Calculated properties

## ordered AlAs$_{0.5}$Sb$_{0.5}$ [I$\bar{4}$2d, tetragonal], (001)-plane biaxial strain: +2.4%
DD-r2SCANH results
theoretical band-gap energy: 1.67 eV

## Al2 Cu1 V1 [P4/mmm, tetragonal], same cell size and shape as VPtAl$_{2}$
HISS results
theoretical band-gap energy: 0.00 eV

## ordered Hf$_{0.5}$Zr$_{0.5}$O$_{2}$ [I4$_{1}$/a, tetragonal]
HSE06 results
theoretical band-gap energy: 5.98 eV

## L12 VPd$_{3}$
HISS results
remark: not the ground state
theoretical band-gap energy: 0.00 eV

## Fe1 Ge1 K2 Te4 [I$\bar{4}$2m, tetragonal], [001] axis strained uniaxially by -1%
M06-SX results
theoretical band-gap energy: 1.05 eV

## Ag2 Mn1 Se4 Sn1 [I$\bar{4}$2m, tetragonal]
HSE06 results
theoretical band-gap energy: 0.80 eV

## ordered Ta$_{0.5}$Nb$_{0.5}$Bi [Pmm2, orthorhombic], (010)-plane biaxial strain: +2%, cell clamped out of plane
PBEsol results
theoretical band-gap energy: 0.00 eV

## O8 Se3 Te1 [Ama2, orthorhombic], [010] axis strained uniaxially by -2%
DSH results
theoretical band-gap energy: 5.79 eV

## Ta3Mo5 [Cmmm]
r2SCAN+SOC results
theoretical band-gap energy: 0.00 eV

## CaF2 [Fm-3m]
HSE06 results
theoretical band-gap energy: 9.45 eV
experiment: band gap 12.0 eV (approximate value)

## LaScP [I4/mmm]
LAK results
theoretical band-gap energy: 0.00 eV

## ordered Ge$_{0.5}$Si$_{0.5}$C [P$\bar{6}$m2, hexagonal]
HSE06+D3(BJ) results
theoretical band-gap energy: 2.29 eV